First-principles data

Compound  Space group  Case  Method  Remark  Result
wurtzite InN  P63mc  Ga on In's site  HSE  -  Ga–N nearest-neighbour bond length for charge 0 1.99 angstrom; Ga displacement from the ideal lattice site, charge state 0 0.01 angstrom
ordered Sc0.125Al0.875N  Cm  Ga at the Sc position (GaSc), chemically ordered alloy  HSE  this charge state isn't settled  Ga–N nearest-neighbour bond length for charge +1 1.93 angstrom; Ga displacement from the ideal lattice site, charge state +1 0.06 angstrom; Ga–N nearest-neighbour bond length for charge 0 1.93 angstrom; Ga displacement from the ideal lattice site, charge state 0 0.06 angstrom
AlN  -  Ga at the Al position (GaAl)  HSE  -  Ga–N nearest-neighbour bond length for charge 0 1.93 angstrom; Ga displacement from the ideal lattice site, charge state 0 0.01 angstrom
Al7BN8  Cm  Ga at the B position (GaB), chemically ordered alloy  HSE  this charge state isn't settled  Ga–N nearest-neighbour bond length for charge 0 1.95 angstrom; Ga displacement from the ideal lattice site, charge state 0 0.05 angstrom; Ga–N nearest-neighbour bond length for charge -2 1.95 angstrom; Ga displacement from the ideal lattice site, charge state -2 0.05 angstrom